Calculated properties

the reaction Ni(iPr-amd)2* + H* → Ni(iPr-amd)* + HiPr-amd* on Si-terminated NiSi2(111) (HiPr-amd: N,N'-diisopropylacetamidine, iPr-amd: N,N'-diisopropylacetamidinate) was studied in rev-vdW-DF2 (remark: this method puts whole depositions too far uphill), where its reaction energy (each species adsorbed separately) equals -1.70 eV.
The (Va_In–Sn_Ga) defect complex in Ga1 In1 O4 Zn1 in P2/m (cation-ordered model, 6-fold O-coordinated In site, mean neighbour distance 2.19 Å, spin moment 1 μB at charge -1 and 0 μB at charge -2) was studied in DD-r2SCAN (remark: the same atoms are lower as another defect), where its mass-weighted displacement ΔQ between the charge states (-1/-2) equals 3.03 amu^½ Å and its largest displacement of an atom between the charge states (-1/-2) equals 0.19 Å.
The reaction O-Ni(dmap)* + H2O → O-Ni(OH)* + Hdmap (co-reactant's ligand exchange; following O-H* + Ni(dmap)2 → O-Ni(dmap)* + Hdmap; the grafted Ni is bonded to one O of the surface; dmap = 1-dimethylamino-2-propoxo) on α-cristobalite SiO2(101) with 4.9 single silanols per nm² (1.63 nm² cell) was studied in ωB97M-V//r2SCAN+rVV10 (remark: not checked against measurements; the reference surface isn't in its lowest form; the reference surface relaxed to a lower form), where its adsorption energy before reaction (negative if bound) equals -0.76 eV, its reaction energy (from the separated reactants to the separated products) equals 1.24 eV, its reaction energy (from the separated reactants to the adsorbed products, before desorption) equals -0.36 eV and its desorption energy of the gaseous product equals 1.60 eV.
Within r2SCAN-D4/SMD//B3LYP-D4, Si–N bond rupture upon HF attack on the silicon nitride model compound SiF3-NHSiH3 in aqueous media (with 1 more explicit water and 1 M etchant, adduct-forming associative path) (remark: this method missed its lab check) is found to have a Gibbs energy of the reactant complex relative to the separated reactants (25 °C) of 21.7 kJ/mol, a Gibbs energy of the first transition state relative to the separated reactants (Si-F forms and H transfer, 25 °C) of 24.0 kJ/mol, a Gibbs energy of the first intermediate relative to the separated reactants (adduct, 25 °C) of 21.3 kJ/mol, a Gibbs energy of the second transition state relative to the separated reactants (H transfer, 25 °C) of 41.8 kJ/mol, a Gibbs energy of the second intermediate relative to the separated reactants (adduct, 25 °C) of -33.2 kJ/mol and a Gibbs energy of the third transition state relative to the separated reactants (Si-O forms, 25 °C) of -22.8 kJ/mol.
Within GGA-PBEsol, a single Cl adatom on monolayer 1T-ZrS2 (remark: not checked against measurements) is found to have an adsorption energy from the free atom (negative if bound) of -1.334 eV.
gaseous TaCl2(OH) (name: dichloro(hydroxo)tantalum) was studied in G0W0@ωB97X-D3(BJ)//ωB97X-D3(BJ) (remark: not checked against measurements; a ground state's spin is unsure; spin-contaminated), where its binding energy of occupied level 1 (counted from the highest, with levels of like energy grouped) equals 7.1 eV, its binding energy of occupied level 2 (counted from the highest, with levels of like energy grouped) equals 12.2 eV, its binding energy of occupied level 3 (counted from the highest, with levels of like energy grouped) equals 12.6 eV, its binding energy of occupied level 4 (counted from the highest, with levels of like energy grouped) equals 12.9 eV, its binding energy of occupied level 5 (counted from the highest, with levels of like energy grouped) equals 13.7 eV and its binding energy of occupied level 6 (counted from the highest, with levels of like energy grouped) equals 13.9 eV.
Within GGA-PBEsol, Ni_4 on θ-TaN(0001) terminated by 1 ML NH at the next N sites (remark: an idealized termination; the same calculation in r2SCAN+rVV10 missed its lab check; reactions weren't searched for, so a lower one may exist) is found to have an energy of a form that breaks surface bonds, relative to the lowest intact form of -0.89 eV.
The [11-2]-oriented open step on the nitrogen-terminated (111) face of N1 Ti1 in Fm-3m (step of single-layer height, not reconstructed, (7 11 9) vicinal model, terrace width = 13.4 Å, energetically preferred edge termination (PBEsol, midpoint chemical potentials), lowest edge coordination number 3 at N, step excess ΔN_N = −1 per period with respect to bulk and terraces, reported for the N site of coordination number 4 (r_cut = 2.53 Å)) was studied in GGA-PBEsol, where its outward displacement from the bulk site (normal to the vicinal surface) equals -0.14 Å and its mean change in its bond lengths from the bulk equals -4.1 %.